Calculated properties

Q: What does r2SCAN+rVV10 give for Pu2AsCl2 (P-3m1)?
A: The local magnetic moment on Pu is 5.04 Bohr magnetons and the local magnetic moment on As is -0.12 Bohr magnetons.

Q: What does r2SCAN give for RaGd2F8 (C2/m, #12)?
A: The local magnetic moment on Gd is 6.87 Bohr magnetons.

Q: What does r2SCAN+rVV10 give for RbEuAsS3 (P21/c, #14)?
A: The local magnetic moment on Eu is 6.82 Bohr magnetons.

Q: What does r2SCAN+rVV10 give for C6H8GdNO9S (P-1, #2)?
A: The local magnetic moment on Gd is 6.89 Bohr magnetons.

Q: What does r2SCAN give for Y2Co15Ni2 (R-3m, #166)?
A: The local magnetic moment on Y is -0.24 Bohr magnetons and the local magnetic moment on Ni is 0.61 Bohr magnetons.

Q: What does r2SCAN+rVV10 give for CuUCl6 (C2/m)?
A: The local magnetic moment on Cu is -0.11 Bohr magnetons and the local magnetic moment on U is 1.19 Bohr magnetons.

Task: estimate the r2SCAN result for LaYFe10 (Pmmm).
Answer: local magnetic moment on La -0.37 Bohr magnetons and local magnetic moment on Y -0.37 Bohr magnetons

Task: estimate the r2SCAN result for Cr2NiRh6 (Fmmm, #69).
Answer: local magnetic moment on Cr 2.45 Bohr magnetons and local magnetic moment on Ni -0.59 Bohr magnetons

Task: estimate the r2SCAN+U result for K4MnO4 (P-1, #2).
Answer: local magnetic moment on Mn 2.40 Bohr magnetons

Q: What does r2SCAN+rVV10 give for RbPuSiSe4 (P-1, #2)?
A: The local magnetic moment on Pu is 4.86 Bohr magnetons.

Task: estimate the r2SCAN+U+rVV10 result for Li5MnI8 (Cmmm).
Answer: local magnetic moment on Mn 4.36 Bohr magnetons

Q: What does r2SCAN give for TiNbMn (Imma, #74)?
A: The local magnetic moment on Ti is -0.88 Bohr magnetons, the local magnetic moment on Nb is -0.40 Bohr magnetons and the local magnetic moment on Mn is 2.37 Bohr magnetons.